The (100) face of titanium tin oxide (TiSnO₄) (No. 119) (d_slab = 3.9 Å) was studied in rigid-ion Morse (force field), where its E_surf equals 1.6 J/m².

Within PBE+D3(BJ), the (010) surface of GaAlSb2 (Pmc21) (7.6 Å film) (remark: doubtful: it includes the strain energy of another functional's geometry) is found to have an E_surf of 0.7 J/m².

Experimentally, ZrO2 (phase not stated) has a mean surface energy of 0.6 J/m². Within DFT-PBEsol, a (100)-oriented ferroelectric orthorhombic ZrO₂ surface (d_slab = 7.9 Å) is found to have an E_surf of 1.4 J/m².

The (110) surface of L10 NiCu (P4/mmm) (3.4 Å film) was studied in DFT (LDA), where its E_surf equals 2.5 J/m².

a (112̄0)-oriented wurtzite MgTe surface (d_slab = 11.5 Å) was studied in DFT-r2SCAN, where its E_surf equals 0.4 J/m².

Within DFT-PBE, the (100) surface of HfTiO4 (I-4m2) (3.9 Å film) is found to have an E_surf of 0.6 J/m².

a (100)-oriented Pb₄SnSeTe₄ surface (No. 44) (d_slab = 6.9 Å) was studied in DFT-PBE, where its E_surf equals 0.4 J/m².

a (112̄0)-oriented LiNiOS surface (No. 156) (d_slab = 6.0 Å) was studied in DFT-PBE (remark: doubtful: it includes the strain energy of another functional's geometry), where its E_surf equals 0.3 J/m².

Within MACE-MPA-0 (machine-learned potential), a (101̄1)-oriented Rb₂CO₃ surface (No. 193) (d_slab = 4.1 Å) is found to have an E_surf of 0.1 J/m².

When Fe2O3 (haematite, R-3c) is measured, the mean surface energy is 1.357 J/m² (surface free energy in vacuo). The (0001) face of iron oxide (Fe₂O₃) (No. 167) (d_slab = 8.8 Å) was studied in SevenNet-0 (machine-learned potential), where its E_surf equals 1.0 J/m².

Within DFT-PBEsol, a (100)-oriented ordered Mg₀.₆Zn₀.₄O surface (No. 12) (d_slab = 13.0 Å) is found to have an E_surf of 2.6 J/m².

Within PBEsol+D3, the (110) surface of AlSb (F-43m) (6.5 Å film) (remark: doubtful: it includes the strain energy of another functional's geometry) is found to have an E_surf of 0.8 J/m².

a (112̄0)-oriented C₂Si surface (No. 156) (d_slab = 7.4 Å) was studied in non-SCC DFTB (tight binding), where its E_surf equals 2.1 J/m².

a (112̄0)-oriented NbSiC₂ surface (No. 160) (d_slab = 4.8 Å) was studied in PET-OMAD-S (machine-learned potential), where its E_surf equals 2.0 J/m².

The (100) face of MoCoNiCu intermetallic (No. 119) (d_slab = 5.4 Å) was studied in PET-OMat-S (machine-learned potential), where its E_surf equals 2.4 J/m².

The (100) face of CaMnSn intermetallic (No. 129) (d_slab = 6.7 Å) was studied in DFT-PBEsol (remark: not the ground state), where its E_surf equals 1.0 J/m².

The (100) face of LaAgAl₃ intermetallic (No. 107) (d_slab = 8.7 Å) was studied in r2SCAN+SOC (remark: doubtful: it includes the strain energy of another functional's geometry), where its E_surf equals 1.2 J/m².

Within DFT-PBEsol, the (100) surface of HfVO4 (P21) (14.4 Å film) is found to have an E_surf of 1.2 J/m².

a (101̄0)-oriented NiAs-type AuSn surface (d_slab = 3.8 Å) was studied in DFT-PBE, where its E_surf equals 0.4 J/m².

The (100) face of GaAl₆ intermetallic (No. 12) (d_slab = 4.7 Å) was studied in MACE-MPA-0 (machine-learned potential), where its E_surf equals 0.8 J/m².

Within DFT-PBEsol, a (100)-oriented In₂Al₂S₅O surface (No. 5) (d_slab = 4.5 Å) is found to have an E_surf of 0.5 J/m².

Experiment gives Co (Fm-3m) a mean surface energy of 2.282 J/m² (high temperature, near melting point). Within DFT-PBE, a (001)-oriented Co surface (No. 227) (d_slab = 7.6 Å) is found to have an E_surf of 2.4 J/m².

The (100) surface of Pt2GeSi (Pmn21) (9.1 Å film) was studied in PET-OMat-S (machine-learned potential), where its E_surf equals 1.2 J/m².

The (110) surface of HgTe (F-43m) (11.7 Å film) was studied in Stillinger-Weber (force field), where its E_surf equals 0.4 J/m².